Simulation summary

Q: What does (RPA+rSE)@PBEsol//r²SCAN+rVV10 give for the reaction 1/2 H2(g) → H(surface) on bare InP(110) following hydrogen adsorption, 1.4 × 10¹⁴ cm⁻² H added (1.47 nm² cell) (remark: r2SCAN+rVV10 missed its lab check on metals)?
A: The mean reaction energy (from zero up to this coverage) is -0.07 eV.

Task: estimate the HSE06//r²SCAN+rVV10 result for the reaction 2 N(surface) + 3/2 O2(g) → 3 O(surface) + N2(g) on O-substituted β-Si3N4(10-10) (initially bare, 2 N → 3 O per site, 3.0 sites/nm²) (1.32 nm² cell) (remark: not checked against measurements; a rebuilt layer, which a real surface needn't reach; this coverage is unstable against its neighbours, or a lower structure was missed).
Answer: mean reaction energy (from zero up to this coverage) -11.75 eV

Q: What does r²SCAN+rVV10 give for the reaction HBr(g) → HBr(surface, split or whole) on MgO(100) (initially clean) + 8.5 HBr(ads) per nm² (1.41 nm² cell) (remark: not checked against measurements; a rebuilt layer, which a real surface needn't reach)?
A: The mean reaction energy (from zero up to this coverage) is -1.33 eV and the mean reaction energy (from 5.7 per nm² up to this coverage) is -1.23 eV.

Task: estimate the HSE06//r²SCAN+rVV10 result for the reaction HF(g) → HF(surface, split or whole) on HF/hydroxylated m-ZrO2(-111), θ(HF) = 4.5 nm⁻², bridging OH before adsorption 4.5 nm⁻² (1.33 nm² cell) (remark: not checked against measurements; a rebuilt layer, which a real surface needn't reach).
Answer: mean reaction energy (from zero up to this coverage) -1.60 eV and mean reaction energy (from 3.0 per nm² up to this coverage) -1.56 eV

Q: What does RPBE//r²SCAN+rVV10 give for the reaction 1/2 Br2(g) → Br(surface) on initially bare TiN(100), after adsorbing 11.2 Br per nm² (0.71 nm² cell) (remark: not checked against measurements; a rebuilt layer, which a real surface needn't reach)?
A: The mean reaction energy (from zero up to this coverage) is -1.05 eV and the mean reaction energy (from 8.4 per nm² up to this coverage) is -0.84 eV.

Task: estimate the r²SCAN+rVV10 result for the reaction HCl(g) → HCl(surface, split or whole) on GaN(0001) with every outermost Ga singly capped (OH:H2O = 3:1), after adsorptive uptake of 3.8 HCl nm⁻² (1.05 nm² cell) (remark: not checked against measurements; a rebuilt layer, which a real surface needn't reach; the polar slab has an unscreened field; the starting surface has a lower form).
Answer: mean reaction energy (from zero up to this coverage) -1.15 eV and mean reaction energy (from 1.9 per nm² up to this coverage) -0.89 eV

Q: What does r²SCAN+rVV10 give for the reaction 1/2 Cl2(g) → Cl(surface) on Cl-adsorbed Ag(111) (θ = 3.5 Cl/nm², initially adsorbate-free surface) (0.86 nm² cell) (remark: this method missed its lab check)?
A: The mean reaction energy (from zero up to this coverage) is -2.03 eV and the mean reaction energy (from 1.2 per nm² up to this coverage) is -2.03 eV.

Q: What does r²SCAN+rVV10 give for the reaction HF(g) → HF(surface, split or whole) on initially adsorbate-free β-Ga2O3(010) surface in a rearranged configuration, at an adsorbed HF loading of 2.9/nm² (1.37 nm² cell) (remark: not checked against measurements; a rebuilt layer, which a real surface needn't reach)?
A: The mean reaction energy (from zero up to this coverage) is -2.29 eV and the mean reaction energy (from 0.7 per nm² up to this coverage) is -2.21 eV.

Q: What does RPBE//r²SCAN+rVV10 give for the reaction 1/2 S2(g) → S(surface) on S-adsorbed Al(111) (θ = 10.9 S/nm², initially adsorbate-free surface) (0.83 nm² cell) (remark: r2SCAN+rVV10 missed its lab check; a rebuilt layer, which a real surface needn't reach)?
A: The mean reaction energy (from zero up to this coverage) is -2.06 eV and the mean reaction energy (from 7.3 per nm² up to this coverage) is -2.11 eV.

Task: estimate the rev-vdW-DF2//r²SCAN+rVV10 result for the reaction OH(surface) + 1/2 F2(g) → F(surface) + 1/2 O2(g) + 1/2 H2(g) on hydroxylated bixbyite In2O3(111), with 3.4 bridging OH per nm², after replacing 0.6 OH per nm² by F (1.78 nm² cell) (remark: not checked against measurements).
Answer: mean reaction energy (from zero up to this coverage) -0.67 eV

Q: What does r²SCAN+rVV10 give for the reaction HF(g) → F(surface) + 1/2 H2(g) on F-adsorbed W(110) (θ = 14.2 F/nm², initially adsorbate-free surface) (0.85 nm² cell) (remark: this method missed its lab check)?
A: The mean reaction energy (from zero up to this coverage) is -1.35 eV.

Task: estimate the rev-vdW-DF2//r²SCAN+rVV10 result for the reaction HF(g) → F(surface) + 1/2 H2(g) on bare NiAl(110) following fluorine adsorption, 17.3 × 10¹⁴ cm⁻² F added (0.92 nm² cell) (remark: r2SCAN+rVV10 missed its lab check; a rebuilt layer, which a real surface needn't reach).
Answer: mean reaction energy (from zero up to this coverage) -1.53 eV